Computed values

crystal & space group & system & functional & computed E$_{g}$ [eV] \\
\hline
Ta$_{4}$MoC$_{4}$ & I4/m, no. 87 & (100) facet, 6.9 Å film & HSE06 & 0.00 \\
SrPb$_{2}$F$_{6}$ & Immm, no. 71 & (001) facet, 12.4 Å film & PBEsol & 4.10 \\
Mg$_{2}$TiGeN$_{4}$ & Pmn2$_{1}$, no. 31 & - & DD-RSH-CAM & 4.71 \\
hexagonal K$_{3}$Bi & P6$_{3}$/mmc, no. 194 & (0001) facet, 10.9 Å film & HISS+SOC & 0.33 \\
arsenopyrite-type IrN$_{2}$ & - & - & CAM-B3LYP & 3.99 \\
Ta$_{5}$Co & C2/m, no. 12 & - & PBEsol+SOC & 0.00 \\
RbKLiAs & P2$_{1}$/m, no. 11 & - & HSEsol & 1.31 \\
NbFeIrAl & F$\bar{4}$3m, no. 216 & (110) facet, 4.3 Å film & HSE06 & 0.00 \\
K2NiF4-type Ca$_{2}$SiO$_{4}$ & I4/mmm, no. 139 & (001) facet, 5.8 Å film & HISS & 4.70 \\
Ti4NbN4 & I4/m & (100) surface, 6.7 Å film & HSE06 & 0.00 \\
BaMg$_{2}$AgZn & I4mm, no. 107 & (100) facet, 4.6 Å film & MS0 & 0.00 \\
MgScRhPt & P$\bar{4}$2m, no. 111 & - & HSE06 & 0.00 \\